DFT results

- HfTi3N5 in Cmcm: r²SCAN shear modulus 168 GPa, Young's modulus 416 GPa
- cesium rubidium hydride Cs$_2$RbH$_3$ in P$\bar{3}$m1, trigonal: r²SCAN shear modulus 7 GPa, Young's modulus 18 GPa
- AlP (aluminum phosphide) in Pbam, orthorhombic: r²SCAN shear modulus 44 GPa, Young's modulus 113 GPa
- ruthenium beryllium silicide RuBe$_4$Si in F$\bar{4}$3m, cubic: r²SCAN shear modulus 149 GPa, Young's modulus 357 GPa
- potassium calcium nitride KCa$_3$N$_{12}$ in P6/mmm, hexagonal: GGA-PBEsol shear modulus 34 GPa, Young's modulus 87 GPa
- magnesium platinum oxide MgPtO$_3$ in P2$_1$/c, monoclinic: r²SCAN shear modulus 92 GPa, Young's modulus 239 GPa
- copper nickel oxide CuNi$_3$O$_4$ in C2/m, monoclinic: r2SCAN+U+rVV10 shear modulus 88 GPa, Young's modulus 231 GPa
- Tl$_2$AlTa$_2$VO$_{10}$ in Pna2$_1$, orthorhombic: r²SCAN shear modulus 37 GPa, Young's modulus 92 GPa
- CsGeCl$_3$ (cesium germanium chloride) in P2$_1$/c, monoclinic: r2SCAN+rVV10 shear modulus 5 GPa, Young's modulus 12 GPa
- BiCu2O2(AsO4) in Pnma: r2SCAN+U shear modulus 43 GPa, Young's modulus 114 GPa
- BaCa$_6$Mg$_3$Sn$_2$Si$_6$O$_{24}$ in P$\bar{3}$, trigonal: r2SCAN+rVV10 shear modulus 58 GPa, Young's modulus 148 GPa
- GaAlSi2As2 in P63mc: r2SCAN+rVV10 shear modulus 51 GPa, Young's modulus 127 GPa
- Cu2O3 in Fdd2: r²SCAN shear modulus 56 GPa, Young's modulus 144 GPa
- sodium scandium indium sulfide Na$_2$ScInS$_4$ in R$\bar{3}$m, rhombohedral: r²SCAN shear modulus 36 GPa, Young's modulus 88 GPa
- ZnFeAl4O8 in F-43m: r2SCAN+U shear modulus 97 GPa, Young's modulus 252 GPa
- hafnium zirconium titanium nitride Hf$_2$ZrTi$_2$N$_5$ in I4/mmm, tetragonal: r²SCAN shear modulus 171 GPa, Young's modulus 425 GPa
- Fe2F7 in Imma: r2SCAN+U shear modulus 21 GPa, Young's modulus 52 GPa
- Co4Ni3Cu in I4/mmm: r²SCAN shear modulus 57 GPa, Young's modulus 156 GPa
- lanthanum molybdenum oxide LaMoO$_3$ in Cmcm, orthorhombic: r2SCAN+U shear modulus 73 GPa, Young's modulus 191 GPa
- hafnium niobium nitride HfNbN$_2$ in P6$_3$/mmc, hexagonal: r²SCAN shear modulus 139 GPa, Young's modulus 360 GPa
- Cu$_2$SiSe$_2$S in Cmc2$_1$, orthorhombic: r²SCAN shear modulus 34 GPa, Young's modulus 89 GPa
- indium sulfide In$_4$S$_5$ in R$\bar{3}$m, rhombohedral: r2SCAN+rVV10 shear modulus 21 GPa, Young's modulus 54 GPa
- sodium bismuth selenide NaBiSe$_2$ in R$\bar{3}$m, rhombohedral: r²SCAN shear modulus 24 GPa, Young's modulus 59 GPa
- CdAlAsSe in P3m1, trigonal: r²SCAN shear modulus 28 GPa, Young's modulus 72 GPa
- lanthanum zinc oxide La$_4$Zn$_2$O in I4/mmm, tetragonal: r²SCAN shear modulus 22 GPa, Young's modulus 60 GPa
- Be$_2$B$_2$O$_5$ in Cmc2$_1$, orthorhombic: r²SCAN shear modulus 139 GPa, Young's modulus 329 GPa
- gold aluminum oxide AuAlO$_2$ in Pna2$_1$, orthorhombic: r2SCAN+rVV10 shear modulus 31 GPa, Young's modulus 85 GPa
- ScHf3Zr2CuTe2 in Pnma: r2SCAN+rVV10 shear modulus 39 GPa, Young's modulus 105 GPa
- K2Sr6Cd7Ge39 in R3: r2SCAN+rVV10 shear modulus 26 GPa, Young's modulus 67 GPa
- La3Ti2Ge4N11 in Pc: r²SCAN shear modulus 54 GPa, Young's modulus 136 GPa
- InSn4Sb7 in P3m1: r2SCAN+rVV10 shear modulus 26 GPa, Young's modulus 66 GPa
- AlSiSe in R$\bar{3}$m, rhombohedral: r2SCAN+rVV10 shear modulus 23 GPa, Young's modulus 58 GPa